Crystal; Symmetry; Theory; Result
Mg4Pt3Au; P4/mmm; r²SCAN; "plasma frequency 6.47 eV; rms Fermi velocity 10.7 ×10⁵ m/s; resistivity times mean free path 13.4 ×10⁻¹⁶ Ω m²; lowest plasma frequency 5.92 eV; highest plasma frequency 7.44 eV; resistivity times mean free path along best axis 10.9 ×10⁻¹⁶ Ω m²"
PdAgGa4; Fddd; r²SCAN; "plasma frequency 6.82 eV; rms Fermi velocity 9.94 ×10⁵ m/s; resistivity times mean free path 11.4 ×10⁻¹⁶ Ω m²; lowest plasma frequency 6.43 eV; highest plasma frequency 7.19 eV; resistivity times mean free path along best axis 10.6 ×10⁻¹⁶ Ω m²"
BiHfSe; C2/m; r²SCAN+rVV10; "plasma frequency 3.73 eV; rms Fermi velocity 7.07 ×10⁵ m/s; resistivity times mean free path 27.4 ×10⁻¹⁶ Ω m²; lowest plasma frequency 1.75 eV; highest plasma frequency 4.94 eV; resistivity times mean free path along best axis 16.8 ×10⁻¹⁶ Ω m²"
Nb2Ni3Ir3; Pmmm; r²SCAN; "plasma frequency 3.59 eV; rms Fermi velocity 4.11 ×10⁵ m/s; resistivity times mean free path 18.6 ×10⁻¹⁶ Ω m²; lowest plasma frequency 3.41 eV; highest plasma frequency 3.70 eV; resistivity times mean free path along best axis 17.2 ×10⁻¹⁶ Ω m²"
Cu4Al; P213; r²SCAN; "plasma frequency 3.95 eV; rms Fermi velocity 5.31 ×10⁵ m/s; resistivity times mean free path 18.6 ×10⁻¹⁶ Ω m²"
Rb2K4AuO; P1; r²SCAN; "plasma frequency 1.86 eV; rms Fermi velocity 3.99 ×10⁵ m/s; resistivity times mean free path 57.2 ×10⁻¹⁶ Ω m²; lowest plasma frequency 1.65 eV; highest plasma frequency 2.06 eV; resistivity times mean free path along best axis 48.1 ×10⁻¹⁶ Ω m²"
Sc2PdGa; Pmma; r²SCAN; "plasma frequency 3.96 eV; rms Fermi velocity 4.77 ×10⁵ m/s; resistivity times mean free path 15.8 ×10⁻¹⁶ Ω m²; lowest plasma frequency 2.32 eV; highest plasma frequency 4.79 eV; resistivity times mean free path along best axis 11.6 ×10⁻¹⁶ Ω m²"
La2Pd4Zn3Ge; P-4m2; r²SCAN; "plasma frequency 3.82 eV; rms Fermi velocity 4.70 ×10⁵ m/s; resistivity times mean free path 17.0 ×10⁻¹⁶ Ω m²; lowest plasma frequency 2.76 eV; highest plasma frequency 4.25 eV; resistivity times mean free path along best axis 14.1 ×10⁻¹⁶ Ω m²"
Sc2ZrFe; Imm2; r²SCAN; "plasma frequency 3.23 eV; rms Fermi velocity 2.89 ×10⁵ m/s; resistivity times mean free path 14.3 ×10⁻¹⁶ Ω m²; lowest plasma frequency 2.05 eV; highest plasma frequency 3.78 eV; resistivity times mean free path along best axis 10.0 ×10⁻¹⁶ Ω m²"
YbTaRu2; P4/mmm; r²SCAN; "plasma frequency 4.25 eV; rms Fermi velocity 3.19 ×10⁵ m/s; resistivity times mean free path 14.4 ×10⁻¹⁶ Ω m²; lowest plasma frequency 3.65 eV; highest plasma frequency 4.53 eV; resistivity times mean free path along best axis 13.2 ×10⁻¹⁶ Ω m²"
Zn2InGa2; P4/mbm; r²SCAN; "plasma frequency 9.97 eV; rms Fermi velocity 13.6 ×10⁵ m/s; resistivity times mean free path 6.97 ×10⁻¹⁶ Ω m²; lowest plasma frequency 9.53 eV; highest plasma frequency 10.81 eV; resistivity times mean free path along best axis 6.14 ×10⁻¹⁶ Ω m²"
K3Y2HfS6; C2/m; r²SCAN; "plasma frequency 2.07 eV; rms Fermi velocity 3.34 ×10⁵ m/s; resistivity times mean free path 41.5 ×10⁻¹⁶ Ω m²; lowest plasma frequency 1.25 eV; highest plasma frequency 2.37 eV; resistivity times mean free path along best axis 32.1 ×10⁻¹⁶ Ω m²"